decomposition of surface-bound (CH3)3CN to surface-bound CH3C(CH2)(CH3)N and hydrogen adatom on Mo(321)
functional: r2SCAN+rVV10//rev-vdW-DF2
remark: the same calculation in rev-vdW-DF2 missed its lab check
forward barrier Ea,fwd, referenced to the adsorbed reactant: 0.88 eV

clean Cu(111), O atom (bonded to C, and to Cu of the surface) of intact adsorbed acetone, adsorbate coverage of 1.14 per nm²
functional: RPBE ΔSCF on r2SCAN+rVV10 geometries
remark: not checked against measurements
core-level O 1s binding-energy shift (relative to O bonded to C in gaseous acetone, after adding the adsorbate-free surface's work function): -1.42 eV

cyclo[CH(SiH2)CHCHCHCH] on Ru/Si-terminated CsCl-type RuSi(110)
functional: rev-vdW-DF2
q_Bader(ads): -0.13 e
adsorption-induced work function change at a coverage of one adsorbate per 0.97 nm²: -0.88 eV
ω_max of the adsorbate (harmonic): 3103 cm^-1

Si(100) 2×1 with both atoms of every dimer bearing one H, etch step (*Si)SiF3 + F2(g) → *SiF + SiF4(g) (F2 breaking the last Si-Si back bond; once the site has reacted with 2 HF), periodic surface cell, 1.18 nm² in area
functional: r2SCAN+rVV10
d(Si–F) of the new bond in the product: 1.62 Å

non-crystalline In–Ga–Zn oxide with [In]:[Ga]:[Zn] = 1:3:6, O atom (bonded to 4 Zn; 2.86 Å from the defect) at an O vacancy holding one H (charge +1; as H on metal; the missing O was bonded to 2 Ga and 2 Zn; nearest metals Ga at 1.8 Å, Ga at 2.3 Å, Zn at 2.3 Å, Zn at 2.5 Å and Zn at 3.2 Å)
functional: HSE06 on r2SCAN geometries
remark: such values missed their lab check; a learned potential made the glass
C_Q (e²qQ/h) of ¹⁷O: 2.85 MHz

an extra Zn atom in organosilicate glass (SiCOH) with two methyl groups to three Si, charge 0, mean over cells
functional: r2SCAN+rVV10 on r2SCAN geometries
remark: not checked against measurements; the glass is a bond-switching model; a lower path may be missing
migration barrier over 10 Å from the lowest-energy site: 1.04 eV

free-standing (101)-oriented anatase TiO2 film (I41/amd, 3 cation layers thick), before adsorption
functional: PBEsol on r2SCAN+rVV10 geometries
remark: not checked against measurements
specific surface energy (mean of both faces): 0.6 J/m^2
abs(E_vac(top face) − E_vac(bottom face)): 0.00 eV

first intermediate in the aqueous cleavage of the Si-N bond of Si(OH)3-N(SiH3)2 (a cluster model of silicon nitride) by HF with acetic acid, 3 further explicit waters, etchant at 1 mol/L, its parts already together, associative path; at this point: adduct
functional: ωB97M-V/SMD//B3LYP-D4
Wiberg bond order (WBO) of the silicon–nitrogen bond to the leaving group: 0.70
IAO charge on the central Si atom: 1.87 e
partial charge on the leaving nitrogen from intrinsic atomic orbital analysis: -1.33 e
new-bond Si–F Wiberg index: 0.46

CH3CH(CH2)CH3 ligand loss from adsorbed Al(CH3CH(CH2)CH3)(acac) giving surface-bound Al(acac) and CH3CH(CH2)CH3 species on NiAl(110) (Al/Ni-terminated), acac: acetylacetonate
functional: harmonic transition-state theory on RPBE//rev-vdW-DF2
log10 kf(200 °C) in s⁻¹: 5.5
log10 kf(300 °C) in s⁻¹: 6.7
log10 kf(400 °C) in s⁻¹: 7.7
log₁₀(k_−1/s⁻¹), reverse step, per site with θ = 1 for each reacting adsorbate, T = 300 °C: 11.2

La adatom on Al/La-terminated C15 Al2La(111), surface atoms repositioned to the most stable arrangement identified in the cell of the ideal termination
functional: RPBE
remark: the same calculation in r2SCAN missed its lab check on pure metals' adatoms
migration activation energy: 1.07 eV

HfO2:(In,Nb) in the polar Pca2₁ phase, on 12.5% and 12.5% of cation sites respectively, 0 GPa, Hf24In4Nb4O64 quasirandom supercell, single configuration
functional: PBEsol
remark: not checked against measurements
arithmetic mean of the Voigt and Reuss bulk moduli: 195 GPa
shear modulus (Voigt–Reuss–Hill average): 102 GPa

Ga2O3 with an amorphous structure, Ga atom (bonded to 4 O and 1 H; to 4 O without the defect; 1.65 Å from the defect) at interstitial H (charge -1; as H on metal; nearest metals Ga at 1.6 Å, Ga at 1.7 Å, Ga at 2.5 Å, Ga at 2.6 Å and Ga at 3.2 Å)
functional: LAK on r2SCAN geometries
remark: such values missed their lab check; a learned potential made the glass; usually not the lowest form at this charge
⁷¹Ga C_Q: -16.4 MHz

Ga dangling bond (backed by three N) with Si in place of the Ga near the interface of Al2O3 on Al0.25Ga0.75N(0001), 0.8 Å inside Al0.25Ga0.75N from interface 1, Al2O3/Al0.25Ga0.75N on the (0001) Ga face
functional: HSE06
remark: one site in one model; the defect moves or rebonds away from this site; its depth differs with its charge
net spin moment of the cell at charge +2: 0.00 μ_B
nearest-neighbour distance of the Si atom (Si–N), q = +2: 1.757 Å
Q(Si) from IAO analysis, charge state +2: 1.47 e

near-interface V_O in a HfO2/SiO2/Si(110) heterostructure, 1.5 Å into the amorphous HfO2 from interface 2, the first interface of SiO2 with HfO2, at a site bonded to 3 Hf, Fermi level at the VBM of Si, against O2 molecules
functional: r2SCAN
remark: one site in one model; a lower structure may be missing; not checked against measurements
formation energy, charge state +2: 5.65 eV

monoclinic ZrO2, V_Zr, overall spin moment 1 μB when the defect charge is -3, 0 μB when it is -4
functional: r2SCAN
remark: one charge is never the lowest (negative U); such energies were too low in their lab check
vertical emission energy for radiative capture of an electron by the defect in charge state -3: 1.61 eV

SiClF3 on Si/Ti-terminated Ti5Si3(0001)
functional: rev-vdW-DF2
remark: this method missed its lab check on binding energies; the program warned about an electronic state; some starts fell apart, so it may be short-lived
ΔG of adsorption at 200 °C and a pressure of 10 Pa, harmonic adsorbate model: -0.55 eV
ΔG of adsorption at 300 °C and a pressure of 10 Pa, harmonic adsorbate model: -0.29 eV
ΔG of adsorption at 400 °C and a pressure of 10 Pa, harmonic adsorbate model: -0.03 eV